Simulation summary

monoclinic Pu3Au4Al2 [C2/m, #12]
functional: DFT (r2SCAN)
plasma frequency: 1.81 eV
rms Fermi velocity: 1.84 ×10⁵ m/s
resistivity times mean free path: 31.5 ×10⁻¹⁶ Ω m²
lowest plasma frequency: 1.39 eV
highest plasma frequency: 2.28 eV
resistivity times mean free path along best axis: 21.7 ×10⁻¹⁶ Ω m²

Ba5Al5Bi [P-6m2]
functional: DFT (r2SCAN)
plasma frequency: 0.87 eV
rms Fermi velocity: 2.37 ×10⁵ m/s
resistivity times mean free path: 161 ×10⁻¹⁶ Ω m²
lowest plasma frequency: 0.78 eV
highest plasma frequency: 0.92 eV
resistivity times mean free path along best axis: 153 ×10⁻¹⁶ Ω m²